First-principles data

[DFT (r2SCAN)] FeCo3Ni3 (P63/m): magnetization M = 1.4 μB per atom
[hybrid DFT (HSE06)] TaCo4Al3 (I4/mmm), (100) surface, 8.2 Å film: magnetization M = 0.5 μB per atom
[HISS] rhombohedral CrRbSe₂ (R3̄m), (112̄0) surface plane, film thickness 3.8 Å: magnetization M = 0.8 μB per atom
[DFT (r2SCAN)] GdRuSi (P4/nmm), (100) surface, 4.2 Å film: magnetization M = 2.5 μB per atom
[hybrid DFT (HSE06)] orthorhombic C₃FeLa₃ (Cmcm): magnetization M = 0.3 μB per atom
[HLE17] Co3Cu (P-6m2): magnetization M = 1.2 μB per atom
[DFT (PBEsol)] trigonal Hf₄Ni₉Ti₅ (P31m): magnetization M = 0.0 μB per atom
[DFT (PBEsol)] Ir3Fe3Ni (Cmcm) (remark: not the ground state): magnetization M = 0.9 μB per atom
[DFT (r2SCAN)] tetragonal InNi₂U₂ (P4/mbm): magnetization M = 0.9 μB per atom
[TPSS] MnFeB8 (P2/m): magnetization M = 0.0 μB per atom
[DFT-LDA] monoclinic CaCl₆CsMn (C2), (1 0 0) surface plane, film thickness 13.8 Å: magnetization M = 0.4 μB per atom
[DFT (PBEsol)] cubic Ca₆S₈V (Fm3̄m): magnetization M = 0.1 μB per atom
[DFT (r2SCAN)] hcp Ni (P63/mmc), (10-11) surface, 3.7 Å film: magnetization M = 0.8 μB per atom
[OFR2] Ag2MoBr6 (R-3): magnetization M = 0.2 μB per atom
[DFT (PBEsol)] rhombohedral Co₂Cu₅ (R3̄m): magnetization M = 0.5 μB per atom
[DFT (r2SCAN)] rhombohedral Co₂Fe₅ (R3̄m), (0001) surface plane, film thickness 11.3 Å: magnetization M = 2.5 μB per atom
[DFT (r2SCAN)] tetragonal Co₂Ni (I4/mmm), (1 0 0) surface plane, film thickness 4.9 Å: magnetization M = 1.5 μB per atom
[r2SCAN+rVV10] orthorhombic Co₂Rb₂RhS₄ (Fmmm), (1 1 0) surface plane, film thickness 7.4 Å: magnetization M = 0.5 μB per atom
[DFT (PBEsol)] rhombohedral AlCoCu₅ (R3m): magnetization M = 0.2 μB per atom
[DFT (PBEsol)] trigonal CrF₆MgRb (P312), (112̄0) surface plane, film thickness 7.8 Å: magnetization M = 0.3 μB per atom
[AM05] cubic CGa₂Ti₆ (Fm3̄m), (1 1 1) surface plane, film thickness 18.7 Å: magnetization M = 0.2 μB per atom
[optB88-vdW] LiBa2RuO6 (Fm-3m), (110) surface, 8.5 Å film: magnetization M = 0.1 μB per atom
[hybrid DFT (HSE06)] tetragonal ClNiO₃Sr₂ (P4/nmm), (1 0 0) surface plane, film thickness 9.5 Å: magnetization M = 0.1 μB per atom
[optB88-vdW] monoclinic Fe₃Ni₂Pd₄ (C2/m): magnetization M = 1.3 μB per atom